crystal & case & functional & remark & result \\
\hline
a-In–Ga–Zn–O with cation ratio In:Ga:Zn = 5:1:6 & O atom (neighbours Zn at 1.91 Å (which has 4 O), Zn at 1.91 Å (4 O), In at 2.04 Å (5 O)), defect-free, quenched sample 3 & DFT (r2SCAN) & not checked against measurements; a learned potential made the glass & initial-state chemical shift of the O 1s binding energy from its mean in the defect-free film -0.05 eV \\
a-GaZnO (Ga:Zn = 1:1) & O atom (bonded to 2 Ga and 1 Zn; 3.29 Å from the defect) at an O vacancy (charge +2; the missing O was bonded to 2 Ga and 1 Zn; nearest metals Zn at 2.7 Å, Ga at 2.7 Å, Ga at 3.1 Å, Zn at 3.7 Å and Ga at 3.8 Å) & DFT (r2SCAN) & not checked against measurements; a learned potential made the glass; without the cell's charged background, about 0.2 eV higher per unit of positive charge; with the core hole its sign may differ & initial-state chemical shift of the O 1s binding energy from its mean in the defect-free film 0.30 eV; initial-state O 1s core-level shift (CLS) from the same atom's binding energy in the pristine structure 0.08 eV \\
a-InGaO (In:Ga = 3:1) & O atom (bonded to 4 In; 3.18 Å from the defect) at interstitial H (charge +1; as a hydroxyl; nearest metals In at 2.5 Å, In at 2.6 Å, In at 2.8 Å, In at 2.9 Å and In at 2.9 Å) & DFT (r2SCAN) & not checked against measurements; a learned potential made the glass; without the cell's charged background, about 0.2 eV higher per unit of positive charge; with the core hole its sign may differ & initial-state chemical shift of the O 1s binding energy from its mean in the defect-free film 0.21 eV; initial-state O 1s core-level shift (CLS) from the same atom's binding energy in the pristine structure 0.10 eV \\
model 2 of an amorphous SiO$_2$ film on amorphous InGaZnO$_4$ & model's only O atom bonded to three Zn and one Ga in the amorphous InGaZnO4 in a stack & PBEsol on HSE06 geometries & atoms' shifts narrowly missed their lab check; one small model of the interface & O 1s binding energy shift without final-state screening, with zero at the mean line inside the amorphous InGaZnO$_4$ film -0.24 eV \\
a-InGaO (In:Ga = 1:5) & O atom (bonded to 3 Ga; 2.83 Å from the defect) at an O vacancy holding two H (charge +2; as one H on metal and a hydroxyl; the missing O was bonded to 3 Ga; nearest metals Ga at 2.0 Å, Ga at 2.2 Å, Ga at 2.6 Å, Ga at 3.2 Å and Ga at 3.4 Å) & DFT (r2SCAN) & not checked against measurements; a learned potential made the glass; without the cell's charged background, about 0.2 eV higher per unit of positive charge; with the core hole its sign may differ & initial-state chemical shift of the O 1s binding energy from its mean in the defect-free film 0.19 eV; initial-state O 1s core-level shift (CLS) from the same atom's binding energy in the pristine structure 0.01 eV \\
a-InGaO (In:Ga = 1:1) & O atom (bonded to 2 In and 1 Ga; 1.60 Å from the defect) at interstitial H (charge +1; as a hydroxyl; nearest metals Ga at 2.5 Å, Ga at 2.7 Å, In at 2.7 Å, In at 2.7 Å and Ga at 2.8 Å) & DFT (r2SCAN) & not checked against measurements; a learned potential made the glass; without the cell's charged background, about 0.2 eV higher per unit of positive charge; with the core hole its sign may differ & initial-state chemical shift of the O 1s binding energy from its mean in the defect-free film 0.11 eV; initial-state O 1s core-level shift (CLS) from the same atom's binding energy in the pristine structure 0.66 eV \\
amorphous InGaZnO4 (cooled at 270 K/ps) & O atom (bonded to 2 In and 2 Zn; 3.48 Å from the defect) at interstitial H (charge -1; as a hydroxyl; nearest metals Ga at 2.5 Å, Zn at 2.6 Å, Zn at 2.7 Å, In at 2.7 Å and Zn at 2.8 Å) & DFT (r2SCAN) & not checked against measurements; a learned potential made the glass; it may ionize in a larger cell; metals trap two of the electrons, and in HSE06 such forms are almost never as stable as charge +1; includes a lasting rearrangement of the glass; without the cell's charged background, about 0.2 eV higher per unit of positive charge; with the core hole its sign may differ & initial-state chemical shift of the O 1s binding energy from its mean in the defect-free film -0.03 eV; initial-state O 1s core-level shift (CLS) from the same atom's binding energy in the pristine structure 0.24 eV \\
a-In–Ga–Zn–O with cation ratio In:Ga:Zn = 4:1:1 & O atom (bonded to 3 In and 1 Ga; 3.10 Å from the defect) at interstitial H (charge +1; as a hydroxyl; nearest metals In at 2.4 Å, In at 2.8 Å, In at 2.8 Å, In at 2.9 Å and Ga at 3.0 Å) & DFT (r2SCAN) & not checked against measurements; a learned potential made the glass; without the cell's charged background, about 0.2 eV higher per unit of positive charge; with the core hole its sign may differ & initial-state chemical shift of the O 1s binding energy from its mean in the defect-free film 0.36 eV; initial-state O 1s core-level shift (CLS) from the same atom's binding energy in the pristine structure -0.04 eV \\
amorphous In-Ga-Zn oxide (In:Ga:Zn = 2:1:1) & O atom (bonded to 3 In and 1 Zn; 2.79 Å from the defect) at interstitial H (charge +1; as a hydroxyl; nearest metals Zn at 2.4 Å, In at 2.6 Å, Zn at 2.6 Å, Ga at 2.7 Å and In at 2.8 Å) & DFT (r2SCAN) & not checked against measurements; a learned potential made the glass; includes a lasting rearrangement of the glass; without the cell's charged background, about 0.2 eV higher per unit of positive charge; with the core hole its sign may differ & initial-state chemical shift of the O 1s binding energy from its mean in the defect-free film 0.08 eV; initial-state O 1s core-level shift (CLS) from the same atom's binding energy in the pristine structure 0.00 eV \\
a-In–Ga–Zn–O with cation ratio In:Ga:Zn = 4:2:3 & O atom (bonded to 1 In, 1 Ga and 1 Zn; 3.67 Å from the defect) at interstitial H (charge -1; as a hydroxyl; nearest metals Zn at 2.6 Å, In at 2.6 Å, In at 2.7 Å, Ga at 2.8 Å and Ga at 3.1 Å) & DFT (r2SCAN) & not checked against measurements; a learned potential made the glass; it may ionize in a larger cell; metals trap two of the electrons, and in HSE06 such forms are almost never as stable as charge +1; without the cell's charged background, about 0.2 eV higher per unit of positive charge; with the core hole its sign may differ & initial-state chemical shift of the O 1s binding energy from its mean in the defect-free film -0.09 eV; initial-state O 1s core-level shift (CLS) from the same atom's binding energy in the pristine structure -0.17 eV \\
a-In–Ga–Zn–O with cation ratio In:Ga:Zn = 3:1:2 & O atom (bonded to 3 In; 3.82 Å from the defect) at an O vacancy holding one H (charge -1; as H on metal; the missing O was bonded to 2 In and 2 Zn; nearest metals In at 1.3 Å, In at 1.7 Å, In at 2.8 Å, Zn at 3.8 Å and Ga at 3.8 Å) & DFT (r2SCAN) & not checked against measurements; a learned potential made the glass; metals trap two of the electrons, and in HSE06 such forms are almost never as stable as charge +1; without the cell's charged background, about 0.2 eV higher per unit of positive charge; with the core hole its sign may differ & initial-state chemical shift of the O 1s binding energy from its mean in the defect-free film -0.17 eV; initial-state O 1s core-level shift (CLS) from the same atom's binding energy in the pristine structure 0.08 eV \\
amorphous In-Ga-Zn oxide (In:Ga:Zn = 1:3:2) & O atom (bonded to 2 In and 1 Ga; 3.89 Å from the defect) at an O vacancy (charge 0; the missing O was bonded to 1 In and 2 Ga; nearest metals Ga at 1.5 Å, Ga at 1.6 Å, In at 2.7 Å, Zn at 3.3 Å and In at 3.5 Å) & DFT (r2SCAN) & not checked against measurements; a learned potential made the glass; with the core hole its sign may differ & initial-state chemical shift of the O 1s binding energy from its mean in the defect-free film -0.18 eV; initial-state O 1s core-level shift (CLS) from the same atom's binding energy in the pristine structure -0.04 eV \\